Calculated properties

crystal	case	functional	remark	shortest Ru-Ru bond distance [angstrom]	longest Ru–Ru bond length [angstrom]	Ru(surface)-Cl(adsorbate) bond distance [angstrom]
(2×2)-O/Ru(0001) (0.25 ML, hcp hollow)	surface Ru atom (bonded to 9 Ru, and to Cl of the adsorbate; 1.2 Å below the adsorbate-free surface's top heavy atom; one of 3 alike) beside reacted MoOCl4 (split into Cl3MoO (on O and Ru) and Cl (on Ru)), coverage 0.99 per nm²	r2SCAN+rVV10	other products may be lower	2.57	2.72	2.43